MACE-MPA-0 (machine-learned potential) run on MnTe2 [Pa-3], biaxial ε∥ = +1.5%, (110) plane finished: energy relative to the unstrained cell = 2.182 meV/atom, mean in-plane stress, positive in tension = 0.912 GPa
rev-vdW-DF2 run on Ge2As2Te5 [P-3m1], biaxial ε∥ = -1.2%, (0001) plane finished: energy relative to the unstrained cell = 2.129 meV/atom, mean in-plane stress, positive in tension = -1.022 GPa
MACE-MPA-0+D3(BJ) (machine-learned potential) run on GaN, biaxial ε∥ = -1.5%, (11-20) plane finished: energy relative to the unstrained cell = 5.574 meV/atom, mean in-plane stress, positive in tension = -5.251 GPa
DFT (PBEsol) run on B20 CoSi [P213], -4.5% (001) biaxial strain, out-of-plane dimension fixed finished: energy relative to the unstrained cell = 88.51 meV/atom, mean in-plane stress, positive in tension = -33.47 GPa
MACE-MPA-0 (machine-learned potential) run on ordered Ga0.6Al0.4Sb [R3m], ε_[11-20] = -1.5%, uniaxial finished: energy relative to the unstrained cell = 1.486 meV/atom, uniaxial stress, positive in tension = -1.064 GPa
EAM (force field) run on Fe5Co2 [Fmmm], +2.4% (001) biaxial strain, out-of-plane dimension fixed finished: energy relative to the unstrained cell = 16.50 meV/atom, mean in-plane stress, positive in tension = 9.013 GPa
PET-OMat-S (machine-learned potential) run on In4GaAs2Sb3 [R3m], biaxial ε∥ = +2%, (001) plane finished: energy relative to the unstrained cell = 7.028 meV/atom, mean in-plane stress, positive in tension = 1.669 GPa
PET-OMAD-S (machine-learned potential) run on ZrTiP2Cl2, atomically thin sheet, both in-plane lattice constants changed by +1% finished: energy relative to the unstrained cell = 2.270 meV/atom, mean in-plane stress, positive in tension = 1.206 N/m
PET-OMat-S (machine-learned potential) run on CuIn4AuSn4 [C2], +1.5% (001) biaxial strain, out-of-plane dimension fixed finished: energy relative to the unstrained cell = 3.546 meV/atom, mean in-plane stress, positive in tension = 1.437 GPa
PET-OMat-S (machine-learned potential) run on Ba2RuTaO6 [P4/mmm], biaxial ε∥ = +1%, (001) plane finished: energy relative to the unstrained cell = 2.939 meV/atom, mean in-plane stress, positive in tension = 3.414 GPa
PET-MAD-S 1.6 (machine-learned potential) run on ZrTaN2 [P-6m2], ε_[11-20] = -1.5%, uniaxial finished: energy relative to the unstrained cell = 3.624 meV/atom, uniaxial stress, positive in tension = -6.975 GPa
PET-OMat-S (machine-learned potential) run on Ta5V2C6Si [R3m], biaxial ε∥ = +1%, (0001) plane finished: energy relative to the unstrained cell = 3.216 meV/atom, mean in-plane stress, positive in tension = 4.397 GPa
PET-OMat-S (machine-learned potential) run on MoHf2C3 [P63mc], ε_[11-20] = +1.5%, uniaxial finished: energy relative to the unstrained cell = 0.905 meV/atom, uniaxial stress, positive in tension = 1.272 GPa
GFN1-xTB (tight binding) run on rock-salt PbTe [Fm-3m], -1.5% uniaxial strain along [111] finished: energy relative to the unstrained cell = 0.870 meV/atom, uniaxial stress, positive in tension = -0.546 GPa
r2SCAN meta-GGA run on ordered InP0.875As0.125 [R3], -3.6% strain along the [0001] axis, no transverse cell relaxation finished: energy relative to the unstrained cell = 11.86 meV/atom, uniaxial stress, positive in tension = -4.473 GPa
SevenNet-l3i5 (machine-learned potential) run on FeNiO2 [C2/m], ε_[010] = -1%, uniaxial (remark: doubtful: it relaxed to a cell whose proportions differ from the given one's by over 8%) finished: energy relative to the unstrained cell = 0.530 meV/atom, uniaxial stress, positive in tension = -1.684 GPa
r2SCAN meta-GGA run on ZnO, ε_[0001] = +1.2%, uniaxial finished: energy relative to the unstrained cell = 0.787 meV/atom, uniaxial stress, positive in tension = 1.816 GPa
PET-OMAD-S (machine-learned potential) run on Pt2Pd2GeSi3 [Pm], biaxial ε∥ = -1.5%, (001) plane finished: energy relative to the unstrained cell = 4.511 meV/atom, mean in-plane stress, positive in tension = -3.275 GPa
PET-OMat-S (machine-learned potential) run on ordered Hf0.5Ti0.5Si [P21/m], biaxial ε∥ = -1.2%, (001) plane finished: energy relative to the unstrained cell = 3.946 meV/atom, mean in-plane stress, positive in tension = -3.307 GPa
MACE-MPA-0 (machine-learned potential) run on Mo3S4Te2, atomically thin sheet, uniaxially strained by +1.6% along a shortest lattice vector finished: energy relative to the unstrained cell = 2.448 meV/atom, uniaxial stress, positive in tension = 1.528 N/m
PET-OMAD-S (machine-learned potential) run on Cs4GaNbBr12 [R-3m], +1% strain along the [1-100] axis, no transverse cell relaxation finished: energy relative to the unstrained cell = 0.222 meV/atom, uniaxial stress, positive in tension = 0.197 GPa
SevenNet-0 (machine-learned potential) run on Pb2ZrTiO6 [Pmm2], biaxial ε∥ = +4.5%, (001) plane (remark: doubtful: the cells may differ in a second way, such as a distortion that only some of them made, so their differences needn't come from the stated change) finished: energy relative to the unstrained cell = 10.93 meV/atom
DFT (PBEsol) run on Cd2GeSiO6 [R3], +2.4% uniaxial strain along [0001] finished: energy relative to the unstrained cell = 3.917 meV/atom, uniaxial stress, positive in tension = 4.822 GPa
optB88-vdW run on CdHgSSe [P3m1], -3% biaxial strain in the (0001) plane, other dimensions held finished: energy relative to the unstrained cell = 18.30 meV/atom, mean in-plane stress, positive in tension = -3.605 GPa